First-principles data

Calculations on a Cu interstitial next to a Zr substitutional on Hf (Cu_i–Zr_Hf) in baddeleyite-type HfO2 (charge +2, spin 1/2, about C1 symmetry, nucleus: Cu with 4 O at 1.90 to 1.91 Å and 2 Hf at 2.55 Å, part of the defect and with the most spin) with r2SCAN on HSE06 geometries (remark: not checked against measurements) yield an e²Qq/h for ⁶³Cu of 8.27 MHz.

With HSE06, we obtain for a Cu interstitial next to a Ga substitutional on Si (Cu_i–Ga_Si) in α-quartz SiO2 (charge -1, spin 1/2, about C1 symmetry, nucleus: Cu with 2 O at 1.96 to 2.29 Å and 1 Si at 2.34 Å, part of the defect and with the most spin) (remark: not checked against measurements; this charge is never the stable one) an e²Qq/h for ⁶³Cu of 42.0 MHz and an EFG asymmetry (V_xx − V_yy)/V_zz of 0.45.

Calculations on a Cu substitutional on La (CuLa) in A-La2O3 (charge -1, spin 1/2, about Cs symmetry, nucleus: Cu with 4 O at 1.93 to 2.12 Å and 2 La at 3.20 Å, part of the defect and with the most spin) with PBEsol on HSE06 geometries (remark: not checked against measurements) yield an e²Qq/h for ⁶³Cu of 15.1 MHz.